Task: estimate the PBEsol result for the band of the O-C stretch of CH bonded to two C and O (mixed with the rock of CH3 bonded to C; the higher in wavenumber of 2 such; one mode per cell) at the reacting site after the step O-SiMe3* + [AlMe2(OiPr)]2 → O-Al2Me3(OiPr)2* + SiMe4 (earlier: SiMe3(NMe2) binds at O-H and loses NMe2 as HNMe2) on α-cristobalite SiO2(101) with 4.9 single silanols per nm² (1.6 nm² cell) (remark: not checked against measurements; the product may have lower forms).
Answer: absolute IR intensity A per cell (E-field perpendicular to the surface) 8.3 km/mol

Task: estimate the PBEsol result for the band of the Ga-O stretch of O bonded to Al and Ga (mixed with the Al-O stretch of O bonded to Al and Ga; one mode per cell) at the reacting site after the step AlMe2* → AlMe* + Me* (earlier: AlMe3 monomer dissociates at its bond to Me) on bare amorphous InGaZnO4 (1.2 nm² cell) (remark: not checked against measurements; one small patch, and a learned potential made the glass; the product may have lower forms; rough, from few k-points).
Answer: infrared intensity per cell, sum of the two in-plane polarizations 85 km/mol

Task: estimate the rev-vdW-DF2 result for the band of the scissor of NH2 bonded to Si (one mode per cell) at the reacting site before the step N-HfCl2(NH2)* + NH3 → N-HfCl(NH2)2* + HCl (earlier: HfCl4 binds at N-H and loses Cl as HCl, then NH3 replaces the grafted group's Cl with NH2, releasing HCl) on β-Si3N4(0001) with 6.0 NH2 and 6.0 NH per nm² (1.5 nm² cell) (remark: not checked against measurements).
Answer: absolute IR intensity A per cell (E-field perpendicular to the surface) 21 km/mol

Task: estimate the r2SCAN+rVV10 result for the band of the symmetric Si-H stretch of SiH3 bonded to Ge (one mode per cell) at the reacting site after the step Si2H6(g) → SiH3* + SiH3* (at two bonded surface atoms (bare Si and bare Ge)) on otherwise hydrogen-terminated Si(110) surface (1.3 nm² cell) (remark: not checked against measurements; the product may have lower forms).
Answer: absolute IR intensity A per cell (E-field perpendicular to the surface) 34 km/mol

Task: estimate the PBEsol result for the band of the C-H stretch of CH3 bonded to C (the higher in wavenumber of 2 such; 2 modes per cell) at the reacting site after the step SiH3(NiPr2) → SiH3* + NiPr2* on pristine Ru(0001) (1.0 nm² cell) (remark: not checked against measurements; the product may have lower forms).
Answer: absolute IR intensity A per cell (E-field perpendicular to the surface) 20 km/mol

Task: estimate the rev-vdW-DF2 result for the band of the rock of GeH3 bonded to Si (mixed with the motion of the slab's own bonds; 4 modes per cell) at the reacting site after the step Ge2H6(g) → GeH3* + GeH3* (at the two atoms of one dimer (bare Si and bare Si)) on 2×1 Si0.5Ge0.5(001) with an adlayer of hydrogen everywhere but the reacting site (2.5 nm² cell) (remark: not checked against measurements; the product may have lower forms).
Answer: absolute IR intensity A per cell (E-field perpendicular to the surface) 0.9 km/mol

Task: estimate the PBEsol result for the band of the bend of OH bonded to three La (mixed with the bend of OH bonded to two La; the 2nd highest in wavenumber of 4 such; one mode per cell) at the reacting site before the step O-H* + HfCl4 → O-HfCl3* + HCl on (0001)-oriented hexagonal La2O3 with a hydroxylated surface (OH coverage: 10.0 nm⁻²) (1.2 nm² cell) (remark: not checked against measurements; one of several forms of this termination; rough, from few k-points).
Answer: infrared intensity per cell, sum of the two in-plane polarizations 61 km/mol

Task: estimate the r2SCAN+rVV10 result for the band of the bend of OH bonded to two Al and Zn (the 3rd highest in wavenumber of 3 such; 2 modes per cell) at the reacting site after the step O-SiMe3* + ZnEt2 → O-ZnEt* + SiMe3Et (earlier: SiMe3(NMe2) binds at O-H and loses NMe2 as HNMe2) on hydroxyl-covered (0001) face of alpha-Al2O3 with 15.3 bridged OH groups/nm² (1.4 nm² cell) (remark: not checked against measurements; the product may have lower forms).
Answer: absolute IR intensity A per cell (E-field perpendicular to the surface) 88 km/mol

Task: estimate the rev-vdW-DF2 result for the band of the umbrella of CH3 bonded to Si (3 modes per cell) at the reacting site after the step SiMe3(NMe2) → SiMe3* + NMe2* on Mo(110) bearing 0.5 ML O at threefold hollow sites in a (2×1) arrangement (1.1 nm² cell) (remark: not checked against measurements; the product may have lower forms).
Answer: absolute IR intensity A per cell (E-field perpendicular to the surface) 11 km/mol

Task: estimate the rev-vdW-DF2 result for the band of the rock of CH3 bonded to Al (mixed with the Al-C stretch of CH3 bonded to Al; 2 modes per cell) at the reacting site before the step Cl* + AlMe2* → AlMe2Cl (earlier: AlMe2Cl monomer dissociates at its bond to Cl) on bare Ir(111) (1.0 nm² cell) (remark: not checked against measurements).
Answer: absolute IR intensity A per cell (E-field perpendicular to the surface) 9.2 km/mol

Task: estimate the rev-vdW-DF2 result for the band of the symmetric Si-C stretch of CH3 bonded to Si (one mode per cell) at the reacting site after the step SiMe3(NMe2) → SiMe3* + NMe2* on clean InP(110) (1.5 nm² cell) (remark: not checked against measurements; the product may have lower forms).
Answer: absolute IR intensity A per cell (E-field perpendicular to the surface) 4.0 km/mol

Task: estimate the r2SCAN+rVV10 result for the band of the Al-O stretch of OH bonded to Al and Hf (one mode per cell) at the reacting site after the step O-H* + HfCl4 → O-HfCl3* + HCl on AlN(10-10) fully covered with Al–OH and N–H groups (one adsorbate per top-layer Al or N) (0.9 nm² cell) (remark: not checked against measurements; the product may have lower forms).
Answer: absolute IR intensity A per cell (E-field perpendicular to the surface) 41 km/mol

Task: estimate the r2SCAN+rVV10 result for the band of the bend of OH bonded to two Hf (the 4th highest in wavenumber of 4 such; one mode per cell) at the reacting site after the step O-H* + MoO2Cl2 → O-MoO2Cl* + HCl on amorphous HfO2 surface model (OH coverage = 6.7 nm⁻²) (1.2 nm² cell) (remark: not checked against measurements; one small patch, and a learned potential made the glass; the product may have lower forms).
Answer: absolute IR intensity A per cell (E-field perpendicular to the surface) 4.5 km/mol